| formula | case | functional | remark | bond length C-H [Å] | bond length C-C [Å] |
|---|---|---|---|---|---|
| amorphous SiO2 with 4.1 OH per nm² | C atom (in a molecule with no bond to the surface; bonded to 2 H and 2 C; 1.3 Å below the adsorbate-free surface's top heavy atom) of intact adsorbed BuSH, coverage 0.69 per nm² | r²SCAN+rVV10 | one small patch, and a learned potential made the glass; the surface is metastable, as it has a lower form | 1.09 | 1.52 |